Ca9Y2O12 (P-3m1) by HSE06 -> ΔH$_{f}$ -3.12 eV per atom